First-principles data

| Formula | Symmetry | Case | Method | Remark | Result | expt. |
|---|---|---|---|---|---|---|
| BaMnSbSe4 | Pnnm, #58 | - | r2SCAN meta-GGA | - | max. atomic moment 4.26 μB; saturation magnetisation μ_0M_s 0.00 T; min(E_non-FM) − EFM -12 meV per magnetic atom | - |
| VAu2N | P3m1, #156 | - | r2SCAN meta-GGA | the magnetic order is undecided | net magnetization 0.04 μB/atom | - |
| SrCd2O3 | Cmcm, #63 | - | r2SCAN meta-GGA | - | mass per unit volume 5.93 g/cm^3; energy relative to competing phases 63 meV/atom; cohesive energy per atom 3.85 eV atom⁻¹ | - |
| La2ZnNiS6 | Pc | - | r2SCAN+rVV10 | - | max. atomic moment 1.43 μB; saturation magnetisation μ_0M_s 0.03 T; min(E_non-FM) − EFM -16 meV per magnetic atom | - |
| Mn3B4 | Immm, #71 | (114) slab | r2SCAN meta-GGA | - | specific surface energy 2.42 J/m² | - |
| SrIrO4 | Pbcm, #57 | - | r2SCAN meta-GGA | - | ΔHf -1.62 eV atom⁻¹ | - |
| MoCrAl2Ge2 | P3112 | - | r2SCAN meta-GGA | - | max. atomic moment 2.44 μB; saturation magnetisation μ_0M_s 0.27 T; magnitude of the spin polarisation of the Fermi-level density of states 100 %; min(E_non-FM) − EFM 51.3 meV per magnetic atom | - |
| LaY2GaO6 | Cmc21 | - | r2SCAN meta-GGA | - | ΔHf -3.40 eV atom⁻¹ | - |
| MgTe | F-43m | (331) surface | r2SCAN meta-GGA | may be polar | specific surface energy 0.56 J/m² | - |
| Ba2Ir2S5 | P2_1/m, #11 | - | r2SCAN meta-GGA | - | mass per unit volume 6.30 g/cm^3; energy relative to competing phases 83 meV/atom; cohesive energy per atom 4.96 eV atom⁻¹; DOS(EF) 0.03 per eV per atom | - |
| Ir2Si3Te3 | R-3, #148 | - | r2SCAN+D4 | - | net magnetization 0.00 μB/atom | - |
| Sc5AsP3 | Cm, #8 | - | HSE06 hybrid DFT | - | ΔHf -1.45 eV atom⁻¹ | - |
| ZrTa2C2 | Fddd, #70 | - | r2SCAN meta-GGA | - | ΔHf -0.73 eV atom⁻¹ | - |
| tetragonal V5Si3 | - | - | r2SCAN meta-GGA | - | mass per unit volume 5.48 g/cm^3; energy relative to competing phases -74 meV/atom; cohesive energy per atom 5.29 eV atom⁻¹; DOS(EF) 0.58 per eV per atom | density 5.27 g/cm³ (specific gravity) |
| YIn3O3 | P2_1/m, #11 | - | r2SCAN meta-GGA | - | theoretical electronic band gap 0.00 eV | - |
| InSb3 | R-3m, #166 | - | r2SCAN+rVV10 | - | mass per unit volume 6.81 g/cm^3; energy relative to competing phases 76 meV/atom; cohesive energy per atom 2.78 eV atom⁻¹; DOS(EF) 0.43 per eV per atom | - |
| CrNb3Se8 | R3m, #160 | - | r2SCAN+rVV10 | - | theoretical electronic band gap 0.00 eV | - |
| LuIrO4 | C2/m | - | r2SCAN meta-GGA | - | max. atomic moment 0.66 μB; saturation magnetisation μ_0M_s 0.00 T; min(E_non-FM) − EFM -25 meV per magnetic atom | - |
| LiBiS2 | R-3m, #166 | - | r2SCAN+rVV10 | - | ΔHf -0.87 eV atom⁻¹ | - |
| LiB2C5N | Imm2 | - | r2SCAN meta-GGA | - | K0 132 GPa | - |
| B2 HfOs | - | - | SCAN | - | mass per unit volume 18.38 g/cm^3; DOS(EF) 0.14 per eV per atom | - |
| ordered Sr0.5Ca1.5PbSnPo3Te | Fmmm, #69 | - | r2SCAN meta-GGA | - | mass per unit volume 6.90 g/cm^3; energy relative to competing phases 29 meV/atom; cohesive energy per atom 3.36 eV atom⁻¹ | - |
| BiIn2Te4 | I4/m, #87 | - | r2SCAN+rVV10 | - | K0 20 GPa | - |
| Mn3FeGe3 | Pm, #6 | - | r2SCAN meta-GGA | - | ΔHf -0.10 eV atom⁻¹ | - |